We ran harmonic transition-state theory on r2SCAN+rVV10//rev-vdW-DF2 on the reaction Zn(C2H5)2* → Zn(C2H5)* + C2H5* on Ru(0001) precovered with 3.1 Me-amd per nm² (1.59 nm² cell, Me-amd: N,N'-dimethylacetamidinate) (remark: the same calculation in rev-vdW-DF2 missed its lab check on clean surfaces' barriers; may be too fast, as any rise to the separated fragments isn't counted) and found that its decadic logarithm of the forward rate coefficient in s⁻¹ at 200 °C is 11.6, its decadic logarithm of the forward rate coefficient in s⁻¹ at 300 °C is 11.6 and its decadic logarithm of the forward rate coefficient in s⁻¹ at 400 °C is 11.6. We ran harmonic transition-state theory on r2SCAN+rVV10//rev-vdW-DF2 on the reaction Rh(MeCp)(chd)* + H* → Rh(chd)* + MeCpH* on Rh(111) precovered with 10.2 H per nm² (1.57 nm² cell, MeCpH: 1-methylcyclopentadiene, chd: 1,3-cyclohexadiene) (remark: the same calculation in rev-vdW-DF2 missed its lab check on clean surfaces' barriers; the path may rise further; the barrier may be too low, as DFT didn't follow the whole path; only an estimate, as no saddle converged; the slab's lower magnetic state isn't used; may be too fast, as any rise to the separated fragments isn't counted) and found that its base-10 logarithm of the per-site forward rate constant in s⁻¹ at 200 °C and unit coverages is 5.8, its base-10 logarithm of the per-site forward rate constant in s⁻¹ at 300 °C and unit coverages is 7.0 and its base-10 logarithm of the per-site forward rate constant in s⁻¹ at 400 °C and unit coverages is 7.8. We ran harmonic transition-state theory on rev-vdW-DF2 on the surface reaction hfac(ads) + CH<sub>3</sub>OH(ads) → Hhfac(ads) + CH<sub>3</sub>O(ads) on Ir(211) (Hhfac: hexafluoroacetylacetone (enol), hfac: hexafluoroacetylacetonate) (remark: this method missed its lab check on barriers) and found that its base-10 logarithm of the per-site forward rate constant in s⁻¹ at 200 °C and unit coverages is 10.9, its base-10 logarithm of the per-site forward rate constant in s⁻¹ at 300 °C and unit coverages is 11.0, its base-10 logarithm of the per-site forward rate constant in s⁻¹ at 400 °C and unit coverages is 11.1 and its log10 of the reverse rate coefficient in s⁻¹ per surface site at 300 °C, for unit coverages of the reacting species is 8.9.